First-principles data

Al4PAsSb2 (P-4m2)
functional: DFT-PBEsol
calculated smallest direct gap: 0.589 eV

AuYTe<sub>2</sub> (#160)
functional: r2SCAN+D3(BJ)
volume: 34 Å³/atom

CaCo<sub>2</sub>As<sub>2</sub> (#164)
functional: DFT (r2SCAN)
volume: 17 Å³/atom

Ba2SrZnS4 (P2/m)
functional: DFT (r2SCAN)
remark: doubtful
hole mass (harmonic mean over directions): 0.585 m_e